Calculated properties

| Compound | System | Method | Remark | Result |
|---|---|---|---|---|
| gas-phase dissociation Nb(NtBu)(NEt2)3⁺ → Nb(NtBu)(NEt2)2 + NEt2⁺ (rearranged) | - | ωB97M-V//ωB97X-D3(BJ) | not checked against measurements | dissociation energy D_0 1.93 eV |
| coincidence interface of tetragonal WSi2(110) with Si-terminated 3C-SiC(111) | matched at 4:9 surface cells, rotated by 0.2°, SiC strained by -1.7% and -2.5% | RPBE | the same calculation in r2SCAN missed its lab check; an idealized interface | interfacial work of adhesion 3.14 J/m2 |
| H$_{2}$O$_{2}$/Si(100)-(2×1) with OH and H on opposite ends of each dimer and every OH on the same side of the row | coverage 0.85 per nm², reacted: split into 2 × OH (on Si), 1 O-O bond opened | ωB97M-V//r2SCAN+rVV10 | not checked against measurements; other products may be lower | reactive adsorption energy from the gas (negative if exothermic) -6.46 eV |
| gaseous ReI4 | name: rhenium tetraiodide | ωB97M-V//ωB97X-D3(BJ) | - | I 5p character of the excess-electron orbital in the relaxed anion 50 %; Re 5d character of the excess-electron orbital in the relaxed anion 48 %; RMS radius of the excess-electron orbital in the relaxed anion 2.3 Å |
| Hf(OEt)4 adsorbed on 4H-SiC(0001), with one OH on each top Si atom | coverage 0.56 per nm², intact | r2SCAN+rVV10 in VASP | not checked against measurements; an idealized termination; counts from the monomer, though the vapour can be largely dimers; at best metastable, as a reacted form is lower in r2SCAN+rVV10 | adsorption energy E$_{ads}$ (negative = exothermic) -1.46 eV |
| monoclinic hafnium oxide | C–Sn complex (C$_{\mathrm{O}}$–Sn$_{\mathrm{Hf}}$), charge +2, at a 3-fold site of O, C1 symmetry, local vibrational mode: the highest of 3 | HSE06 at r2SCAN's lattice | its lab check passed, but had no case like this | harm. freq. 1148 cm^-1 |
| the reaction HCN* → CN* + H* on Co/Si-terminated CoSi(100) | - | harmonic transition-state theory on optB88-vdW//rev-vdW-DF2 | the same calculation in rev-vdW-DF2 missed its lab check on barriers | log10(k$_{f}$/s⁻¹) at 200 °C 7.1; log10(k$_{f}$/s⁻¹) at 300 °C 8.2; log10(k$_{f}$/s⁻¹) at 400 °C 9.0; log10 k$_{b}$ (s⁻¹ per site, unit coverages) at 300 °C 8.4; log10 of the reactive sticking coefficient at 300 °C 0.0 |
| wurtzite-structure GaN containing 16.7 at.% zinc and 16.7 at.% hafnium relative to total cations | stress-free, one quasi-random Ga32Zn8Hf8N48 cell, lowest unconstrained path found for polarization reversal in 48 formula units | r2SCAN | not checked against measurements | polarisation switching barrier 81.5 meV per formula unit |
| Si0.5Ge0.5(100)-(2×1), with one H on each dimer atom | Hf atom (bonded to 4 Cl and H) of intact adsorbed HfCl4, coverage 0.82 per nm² | r2SCAN ΔSCF on r2SCAN+rVV10 geometries | not checked against measurements; one random arrangement of the alloy; less sure for a transition metal in a compound | Hf 4f7/2 CLS in the initial-state approximation, relative to Hf bonded to 4 Cl in an isolated HfCl$_{4}$ molecule -0.36 eV |
| amorphous Al$_{2}$O$_{3}$ film surface with an areal OH density of 7.2/nm² | reaction O-H* + SiMe3(NMe2) → O-SiMe3* + HNMe2 (SiMe3(NMe2) = (dimethylamino)trimethylsilane), 1.11 nm² cell | rev-vdW-DF2//r2SCAN+rVV10 | not checked against measurements; one patch of a glass that a learned potential made; the gaseous product is hardly bound there; the slab has a lower form | reaction energy before product desorption, relative to the separated reactants -0.33 eV |
| gas-phase electron-impact dissociative ionization e + SnFCl$_{2}$ → SnFCl⁺ + Cl + 2e | - | B2GP-PLYP-D3(BJ)//ωB97X-D3(BJ) | not checked against measurements | 0 K thermochemical limit for the reaction 12.08 eV |
| the aqueous cleavage of the Si-N bond of Si(NH2)F2-NH2 (a cluster model of silicon nitride) by HF with H3O⁺ | 3 further explicit waters, etchant at 1 mol/L, its parts already together, associative path | ωB97M-V/SMD//B3LYP-D4 | this method missed its lab check; ωB97M-V's Si-N barriers are far below those from measured etch rates | gas-phase electronic contribution to ΔG‡ at 25 °C 104.2 kJ mol⁻¹; continuum solvation component of the Gibbs free energy barrier at 25 °C -24.0 kJ mol⁻¹; zero-point vibrational energy (ZPVE) contribution to the Gibbs energy of activation at 25 °C -5.5 kJ mol⁻¹; thermal enthalpy term ΔH‡_therm of the Gibbs energy of activation at 25 °C -1.7 kJ mol⁻¹; entropic contribution (−TΔS‡) to the Gibbs free energy of activation at 25 °C 3.1 kJ mol⁻¹ |
| gas-phase ligand exchange Hf(N(CH3)2)4 + BH3 → HfH(N(CH3)2)3 + BH2N(CH3)2 | - | r2SCAN-D4//ωB97X-D3(BJ) | not checked against measurements | molar reaction enthalpy Δ$_{r}$H at T = 298 K -75.6 kJ mol⁻¹ |
| Σ3 (111)[1$\bar{1}$0] symmetric tilt grain boundary of CsCl-structured RuAl with substitutional Mn on Ru sites | 1.62 solute atoms per nm² | PBEsol + Landauer transport | the same calculation in r2SCAN missed its lab check on pure metals' clean boundaries; what a magnetic solute adds depends strongly on the functional; may not be converged | specific resistance for spin-up electrons 2.68 fΩ m²; specific resistance, ↓ spin channel only 3.37 fΩ m² |
| clean Cu(111) | reaction RuO4 → RuO4* (between the inhibitors) at a full inhibitor layer of butanoic acid (bound by nPrCOOH → C4H7O2* + ½ H2; 6.1 per nm²), less one molecule per cell,, 1.48 nm² cell, gas at 10 Pa | transition-state theory on optB88-vdW//r2SCAN+rVV10 | not checked against measurements; from a constrained structure, not a true saddle; the inhibitors move aside, over an unknown barrier; the top may be a constrained point on the way into the layer; with estimated vibrations | log10 of the back-reaction rate constant in s⁻¹ at 250 °C -3.7; log10 of the reactive sticking probability at 250 °C 0.0 |
| reaction CH$_{3}$CH$_{2}$C(O)CHCHCHCH* + O* → CH$_{3}$CHC(O)CHCHCHCH* + OH* on the Rh(111) surface | - | rev-vdW-DF2 | the barrier may be too low, as DFT didn't follow the whole path | C-H separation at the saddle point for the dissociating bond 1.60 Å; d$_{TS}$(H-O), forming bond 1.08 Å; TS imaginary mode frequency with a frozen slab (absolute value) 82 cm^-1; q$_{ads}$(TS), net Bader charge -1.16 e; zero-point vibrational energy correction to the forward reaction barrier -0.12 eV |